Simulation summary

rhombohedral perovskite lanthanum aluminium oxide, molybdenum at an interstitial site, under the most favourable growth conditions for the dopant, Δμ_Mo = 0 eV relative to the elemental phase / r²SCAN with HSE06 band edges (remark: a lower state may be missing; not checked against measurements) / formation energy ΔE<sub>f</sub> with the Fermi level at the center of the bandgap: 8.48 eV
ZrSiO4 in I41/amd, interstitial Cl, with the pure elements as reservoirs / rev-vdW-DF2 with HSE06 band edges (remark: a lower state may be missing; not checked against measurements) / formation energy ΔE<sub>f</sub> with the Fermi level at the center of the bandgap: 4.78 eV / favored charge state for the Fermi level at the gap center: -1 e
Ge4 S3 Se1 in P-1, tungsten substitutional on germanium, chemically ordered alloy, 2i position bonded to 3 sulfur atoms at 2.44 Å on average, referenced to the pure elemental phases / r²SCAN+rVV10 with HSE06 band edges (remark: not checked against measurements) / formation energy ΔE<sub>f</sub> with the Fermi level at the center of the bandgap: 1.81 eV / favored charge state for the Fermi level at the gap center: 0.00 e
Mg1 Se8 Zn7 in F-43m, germanium substitutional on selenium, ordered alloy, 16e Wyckoff site, 4-fold Zn coordination, average bond length 2.47 Å, chemical potentials of the pure elements / rev-vdW-DF2 with HSE06 band edges (remark: not checked against measurements) / formation energy ΔE<sub>f</sub> with the Fermi level at the center of the bandgap: 3.61 eV / favored charge state for the Fermi level at the gap center: 0.00 e
Al3 Ga1 P4 in P-43m, chlorine substitutional on phosphorus, ordered alloy, chemical potentials referenced to the elemental phases / HSE06 hybrid DFT (remark: not checked against measurements) / formation energy ΔE<sub>f</sub> with the Fermi level at the center of the bandgap: 0.89 eV / favored charge state for the Fermi level at the gap center: 2 e / formation energy E<sub>f</sub> of the defect with charge +2 for a Fermi level at the top of the valence band: -1.42 eV / formation energy E<sub>f</sub> of the defect with charge +1 for a Fermi level at the top of the valence band: 0.32 eV / formation energy E<sub>f</sub> of the defect with charge 0 for a Fermi level at the top of the valence band: 2.25 eV
cubic Sc2O3 in Ia-3, Er on Sc's site, on the 24d site with 6 O neighbours at a mean 2.12 Å, with the pure elements as reservoirs / r²SCAN with HSE06 band edges (remark: the guest's 4f shell is frozen; not checked against measurements) / formation energy ΔE<sub>f</sub> with the Fermi level at the center of the bandgap: 0.38 eV / favored charge state for the Fermi level at the gap center: 0.00 e
tetragonal lead(II) titanate, barium substitutional on lead, each chemical potential set to the energy per atom of the pure element / HSE06 hybrid DFT (remark: not checked against measurements) / formation energy ΔE<sub>f</sub> with the Fermi level at the center of the bandgap: -4.24 eV / favored charge state for the Fermi level at the gap center: 0.00 e / formation energy E<sub>f</sub> of the defect with charge 0 for a Fermi level at the top of the valence band: -4.24 eV
1T-hafnium(IV) sulfide, palladium substitutional on hafnium, each chemical potential set to the energy per atom of the pure element / HSE06 hybrid DFT (remark: a hybrid suits this metal reservoir poorly; not checked against measurements) / formation energy ΔE<sub>f</sub> with the Fermi level at the center of the bandgap: 5.22 eV / favored charge state for the Fermi level at the gap center: 0.00 e / formation energy E<sub>f</sub> of the defect with charge 0 for a Fermi level at the top of the valence band: 5.22 eV
dizinc stannate in P4<sub>1</sub>22, cadmium substitutional on zinc, 4c Wyckoff site, 4 O neighbors at an average of 1.99 Å, chemical potentials referenced to the elemental phases (Δμ<sub>i</sub> = 0) / r²SCAN with HSE06 band edges (remark: not checked against measurements) / formation energy ΔE<sub>f</sub> with the Fermi level at the center of the bandgap: 0.78 eV / favored charge state for the Fermi level at the gap center: 0.00 e
S3 Se1 Zn4 in P-43m, hafnium substitutional on zinc, ordered alloy, chemical potentials referenced to the elemental phases / r²SCAN with HSE06 band edges (remark: not checked against measurements) / formation energy ΔE<sub>f</sub> with the Fermi level at the center of the bandgap: -0.05 eV / favored charge state for the Fermi level at the gap center: 2 e
magnesium aluminium oxide spinel in Fd-3m, vanadium substitutional on magnesium, each chemical potential set to the energy per atom of the pure element / HSE06 hybrid DFT (remark: a hybrid suits this metal reservoir poorly; not checked against measurements) / formation energy ΔE<sub>f</sub> with the Fermi level at the center of the bandgap: 0.66 eV / favored charge state for the Fermi level at the gap center: 1 e / formation energy E<sub>f</sub> of the defect with charge +3 for a Fermi level at the top of the valence band: -6.49 eV / formation energy E<sub>f</sub> of the defect with charge +2 for a Fermi level at the top of the valence band: -5.06 eV / formation energy E<sub>f</sub> of the defect with charge +1 for a Fermi level at the top of the valence band: -2.93 eV / formation energy E<sub>f</sub> of the defect with charge 0 for a Fermi level at the top of the valence band: 2.15 eV
HfZrO4 in P21, Pd on Zr's site, an ordered alloy, with the pure elements as reservoirs / r²SCAN with HSE06 band edges (remark: not checked against measurements) / formation energy ΔE<sub>f</sub> with the Fermi level at the center of the bandgap: 10.24 eV / favored charge state for the Fermi level at the gap center: -2 e
Al2 As1 Sb1 in P-4m2, cadmium substitutional on aluminum, ordered alloy, chemical potentials referenced to the elemental phases / r²SCAN+rVV10 with HSE06 band edges (remark: not checked against measurements) / formation energy ΔE<sub>f</sub> with the Fermi level at the center of the bandgap: 0.99 eV / favored charge state for the Fermi level at the gap center: -1 e
BiSbTe3 in P2/m, Mg on Bi's site, an ordered alloy, with the pure elements as reservoirs / rev-vdW-DF2 with HSE06 band edges (remark: an unsure finite-size correction; not checked against measurements) / formation energy ΔE<sub>f</sub> with the Fermi level at the center of the bandgap: -1.18 eV / favored charge state for the Fermi level at the gap center: -1 e
Al7 B1 N8 in Cm, barium substitutional on aluminum, at the 4b lattice site of an ordered alloy, with 4 nitrogen neighbours averaging 1.90 Å from the site, atoms exchanged with the pure elemental phases / r²SCAN with HSE06 band edges (remark: a lower state may be missing; not converged with the cell's size; not checked against measurements) / formation energy ΔE<sub>f</sub> with the Fermi level at the center of the bandgap: 5.72 eV / favored charge state for the Fermi level at the gap center: -1 e
zinc-blende BP in F-43m, Nb on B's site, with the pure elements as reservoirs / r²SCAN with HSE06 band edges (remark: not converged with the cell's size; not checked against measurements) / formation energy ΔE<sub>f</sub> with the Fermi level at the center of the bandgap: 5.28 eV / favored charge state for the Fermi level at the gap center: 0.00 e